Calculations on TiFeCo2 (space group Fm-3m, #225) (elements: metals) with DFT-r2SCAN yield an energy of the cheapest swap of two unlike atoms of 0.38 eV. With r²SCAN+D4, we obtain for Bi2OS2 (space group P4/nmm, #129) a bulk modulus of 70 GPa. Calculations on Zn2Fe3RhO8 (space group R-3m) (start: r²SCAN) with G0W0 from r²SCAN yield a band gap by G0W0 from r2SCAN of 2.09 eV, a least direct gap within one spin by G0W0 from r2SCAN of 2.09 eV, a splitting of the conduction edge between the spins by G0W0 from r2SCAN of 0.00 eV and a splitting of the valence edge between the spins by G0W0 from r2SCAN of 0.00 eV. With DFT-HSE06, we obtain for In5Ga2Al5TeS17 (space group P1, #1) a formation energy of -0.9 eV/atom. Calculations on Ti4Pb2C3 (space group R-3m) with DFT-r2SCAN yield a volume of 15 Å³/atom. With DFT-HSE06, we obtain for TlLu7Ge4O20 (space group P-1, #2) a calculated band gap with spin-orbit coupling of 3.67 eV. With DFT-PBEsol, we obtain for Sc3AsTe (space group Pnma, #62) a formation energy of -1.1 eV/atom. With DFT-r2SCAN, we obtain for NdYBI2Br6 (space group C2, #5) (remark: 4f moments left out) a magnetic moment of 0.0 μB/atom.